First-principles data

crystal  system  method  remark  activation energy (Ea) relative to the adsorbed reactant state [eV]  transition-state energy referenced to the vapor-phase reactant [eV]
the reaction Ru(C6H6)(chd)* → Ru(cyclo[CCHCHCHCHCH])(chd)* + H* on Ru(0001) precovered with 7.5 NH per nm²  1.59 nm² cell, chd: 1,3-cyclohexadiene  rev-vdW-DF2  this method missed its lab check on clean surfaces' barriers  0.94  0.11